DFT results

According to r²SCAN+U, orthorhombic Cl4 Mn1 Na2 (Pbam, orthorhombic) (remark: the magnetic order is undecided) has a total magnetic moment per atom of 0.00 μ_B/atom.
According to r²SCAN+D4, IrTeBr (C2/m) has a volumetric mass density of 8.63 g/cm³ and a formation energy with respect to competing phases of 39 meV atom⁻¹.